Simulation summary

* molecular N$_{2}$ at an interstitial site in a-In-Zn-O (In:Zn atomic ratio 1:3), E$_{F}$ = E$_{CBM}$, with respect to N$_{2}$(g), site bordering a void, geometry at charge 0: N$_{2}$ molecule, both N atoms without metal bonds: HSE (remark: a learned potential made the glass; not checked against measurements; without dispersion; one site in one model) energy of formation for charge state 0 1.99 eV
* CH3C(O)O adsorbed on Ru(10-11): rev-vdW-DF2 (remark: this method missed its lab check) formation energy w.r.t. CH$_{4}$(g) + H$_{2}$O(g) + H$_{2}$(g) 0.81 eV
* NH/Mo(111): optB88-vdW//rev-vdW-DF2 (remark: the same calculation in rev-vdW-DF2 missed its lab check) formation energy ΔE$_{f}$ with respect to gaseous NH$_{3}$ and H$_{2}$ -0.92 eV
* MeCp adsorbed on Rh(211): r2SCAN+rVV10//rev-vdW-DF2 (remark: the same calculation in rev-vdW-DF2 missed its lab check; the slab's lower magnetic state isn't used) formation energy ΔE$_{f}$ with respect to gaseous CH$_{4}$ and H$_{2}$ 4.39 eV